Calculated properties

otherwise bare GaP(110) surface, reaction PH3(g) + Cl* → PH2* + HCl(g) (exchange with a surface group; the molecule's H atom bonds to the surface group's Cl atom, and the rest of the molecule stays on the surface) at a surface Ga atom, a neighbouring P bears H, 1.25 nm² cell
functional: r²SCAN+rVV10
remark: the saddle may be that of another motion
H-Cl distance at the transition state (a bond that the reaction forms): 1.30 Å
P-H distance at the transition state (a bond that the reaction breaks): 3.03 Å
Ga-Cl distance at the transition state (a bond that the reaction breaks): 2.79 Å